Calculated properties

The lutetium–fluorine complex (Lu(Hf)–F(O)) in monoclinic HfO2 [P21/c] (charge +1, spin 1/2, on the O site with 3 Hf at a mean 2.08 Å, about C1 symmetry, nucleus: O with 2 Hf at 2.13 to 2.15 Å and 1 Lu at 2.38 Å, with the most spin) was studied in r²SCAN on HSE06 geometries, where its ¹⁷O quadrupolar coupling constant C_Q equals -10.8 MHz and its atomic spin population (Voronoi partitioning) equals 0.613 electrons.
Au on Hf's site in HfZrO4 [Pc] (polar orthorhombic phase, Hf and Zr in alternate (001) planes, charge 0, spin 1/2, about C1 symmetry, nucleus: O with 2 Zr at 2.07 to 2.16 Å and 1 Hf at 2.12 Å, 4.45 Å from the atom with the most spin) was studied in r²SCAN on HSE06 geometries, where its ¹⁷O quadrupolar coupling constant C_Q equals -1.66 MHz and its atomic spin population (Voronoi partitioning) equals 0.057 electrons.
La on Al's site next to Zr on Al's site in α-Al2O3 [R-3c] (charge 0, spin 1/2, about C3 symmetry, nucleus: O with 4 Al at 1.85 to 1.99 Å, 3.47 Å from the atom with the most spin, mean of 3 alike) was studied in r²SCAN on HSE06 geometries, where its ¹⁷O quadrupolar coupling constant C_Q equals 2.13 MHz and its atomic spin population (Voronoi partitioning) equals 0.006 electrons.